Calculated properties

## BaSr3Ca9 (Cc, #9)
DFT-r2SCAN results
nearest neighbours (Ca–Ca): 3.72 Å
nearest neighbours (Ba–Ca): 3.79 Å
nearest neighbours (Sr–Ca): 3.80 Å
nearest neighbours (Sr–Sr): 3.81 Å

## Mg6Ag2Zn (P-3m1, #164)
DFT-r2SCAN results
remark: metallic, and in good metals electrons carry most of the heat
bulk over shear modulus: 2.26
longitudinal sound speed: 4.57 km/s
transverse sound speed: 2.41 km/s
mean sound speed: 2.70 km/s
Debye temperature: 300 K
minimum lattice thermal conductivity: 0.73 W/(m K)

## MnPdTe2 (R3m, #160)
r2SCAN+rVV10 results
wavelength (dip in reflectance): 410 nm
reflectance (dip in reflectance): 21 %

## NbMoMn4 (F-43m, #216)
DFT-r2SCAN results
bulk modulus: 117 GPa

## NiPd3S4 (P4_2/m, #84)
DFT-r2SCAN results
mean electron mass: 0.57 electron masses

## CrP4O11 (P2_1/c, #14)
r2SCAN+U results
mean Bader basin volume (Cr): 10.7 Å³
mean Bader basin volume (P): 2.9 Å³
mean Bader basin volume (O): 16.8 Å³

## SrLaNiTaO6 (Cm, #8)
r2SCAN+U results
other spins edge below the valence band top: 0.03 eV
other spins edge above the conduction band bottom: 0.02 eV

## Ca5La (P-6m2, #187)
DFT-r2SCAN results
density: 2.21 g/cm³